Simulation summary

## β-Ga2O3 (C2/m), As on Ga's site, on the Ga site with 4 O neighbours at a mean 1.84 Å, net spin 0 μB at charge +2 and 1 μB at charge +1
r2SCAN meta-GGA results
remark: one charge is never the lowest (negative U); from an extrapolated curve; such values missed their lab check
relaxation energy (charge +1, from the geometry of charge +2): 1.44 eV
Huang Rhys factor (charge +1, from the geometry of charge +2): 32